revTPSS gives hexagonal WMo2N3 [P-6m2] a density of states within about 0.4 eV of the Fermi energy of 0.447 states/eV per atom. DFT (PBE) gives cubic SiGe [Fm-3m] (remark: doubtful) a density of states within about 0.4 eV of the Fermi energy of 0.513 states/eV per atom. DFT (PBE) gives rhombohedral AuCuSn2 [R-3] a density of states within about 0.4 eV of the Fermi energy of 0.321 states/eV per atom. DFT (PBE) predicts that hexagonal Ta3SnSe6 [P63/mcm] (constrained to the Ta3SnS6 lattice) (remark: doubtful) has a density of states within about 0.4 eV of the Fermi energy of 0.310 states/eV per atom. DFT (PBE) gives orthorhombic Pb3CdSn2Te6 [Amm2] (-3% biaxial strain parallel to (100)) (remark: doubtful) a density of states within about 0.4 eV of the Fermi energy of 0.125 states/eV per atom. DFT (PBE) predicts that hexagonal Co2RhNiP2 [P-62m] (+2% [0001] uniaxial strain) (remark: doubtful) has a density of states within about 0.4 eV of the Fermi energy of 0.793 states/eV per atom and a spin polarization near EF of -51.03 %. DFT-LDA gives trigonal Co7Ge2Si2 [P3m1] (+1% biaxial strain parallel to (10-10)) a density of states within about 0.4 eV of the Fermi energy of 1.084 states/eV per atom, a spin polarization near EF of -11.32 %, a highest spin magnetic moment among all atomic sites of 0.467 μ_B, a strain energy per atom of 2.085 meV/atom and a mean in-plane stress σ∥ (positive = tensile) of 3.038 GPa. DFT (r2SCAN) predicts that ZrFe6Si6 [Cmmm] has a density of states within about 0.4 eV of the Fermi energy of 0.670 states/eV per atom and a highest spin magnetic moment among all atomic sites of 2.005 μ_B. DFT-LDA predicts that monoclinic TiPt7Si5Ge3 [Pm] has a density of states within about 0.4 eV of the Fermi energy of 0.404 states/eV per atom. DFT (PBEsol) predicts that cubic MgTi2O4 has a density of states within about 0.4 eV of the Fermi energy of 0.569 states/eV per atom. LAK predicts that monoclinic PbGe5 [C2/m] (+1.5% [100] uniaxial strain) has a density of states within about 0.4 eV of the Fermi energy of 0.161 states/eV per atom. TPSS gives monoclinic Ge3Si3Sb8 [Pm] (remark: doubtful) a density of states within about 0.4 eV of the Fermi energy of 0.301 states/eV per atom. DFT (PBEsol) gives LiInC12 [P6/mmm] a density of states within about 0.4 eV of the Fermi energy of 0.235 states/eV per atom. RPBE gives Fe3Co2Pt7 [P-4m2] a density of states within about 0.4 eV of the Fermi energy of 0.770 states/eV per atom, a spin polarization near EF of -35.36 % and a highest spin magnetic moment among all atomic sites of 3.188 μ_B. DFT (PBEsol) predicts that Co7PtPd6 [P4/mmm] (at 4 GPa) has a density of states within about 0.4 eV of the Fermi energy of 1.203 states/eV per atom, a spin polarization near EF of -70.34 % and a highest spin magnetic moment among all atomic sites of 1.859 μ_B. RPBE predicts that tetragonal NiSi [P4/mmm] has a density of states within about 0.4 eV of the Fermi energy of 0.367 states/eV per atom. DFT-LDA gives Lu2Bi2AsCl [P3m1] a density of states within about 0.4 eV of the Fermi energy of 0.631 states/eV per atom. DFT (r2SCAN) predicts that monoclinic Zr3CN2 [C2/m] has a density of states within about 0.4 eV of the Fermi energy of 0.268 states/eV per atom. DFT (PBEsol) predicts that Li2Mn3GaO8 [R-3m] (at 4 GPa) has a density of states within about 0.4 eV of the Fermi energy of 0.230 states/eV per atom, a spin polarization near EF of -97.70 % and a highest spin magnetic moment among all atomic sites of 2.495 μ_B. DFT (PBE) gives Pb3HfNb2O9 [Cmmm] a density of states within about 0.4 eV of the Fermi energy of 0.318 states/eV per atom. DFT-LDA predicts that trigonal Al8N5P3 [P3m1] has a density of states within about 0.4 eV of the Fermi energy of 0.061 states/eV per atom. DFT-LDA gives W8CoPtSi2 [P422] a density of states within about 0.4 eV of the Fermi energy of 0.532 states/eV per atom. DFT (PBE) gives hexagonal Fe3TlTe3 [P63/m] (+1.6% [0001] uniaxial strain) a density of states within about 0.4 eV of the Fermi energy of 0.641 states/eV per atom, a spin polarization near EF of 36.68 %, a highest spin magnetic moment among all atomic sites of 2.184 μ_B, a strain energy per atom of 1.056 meV/atom and a uniaxial stress (+ tensile, − compressive) of 1.040 GPa. DFT (r2SCAN) predicts that rhombohedral Sr3Tc2O8 [R-3m] has a density of states within about 0.4 eV of the Fermi energy of 0.760 states/eV per atom.